rVV10 gives ordered Hf$_{0.5}$Ti$_{0.5}$S$_{2}$ in P-3m1, trigonal (1/1 SL) an atomic volume of 21.2 Å^3/atom.
PBEsol predicts that Nb2Ir2SiGe in P-6m2 has a density of states within about 0.4 eV of the Fermi energy of 0.351 states/eV per atom, a G$_{H}$ of 108.0 GPa, a Hill Young's modulus E$_{H}$ of 283.6 GPa, a C$_{11}$ of 434.9 GPa, a C$_{12}$ of 261.9 GPa and a C$_{13}$ of 116.0 GPa.